Simulation summary

* ZrW2AlC4 in C2/m: r2SCAN meta-GGA formation energy from the elements -0.21 eV/atom
* Mg2PbCl6 in P-31m: HSE06 hybrid DFT formation energy from the elements -1.72 eV/atom
* TiWMn4 in P-3m1: DFT (PBEsol) formation energy from the elements -0.23 eV/atom
* Pd6TlSb in P4/mmm: N12 formation energy from the elements -0.41 eV/atom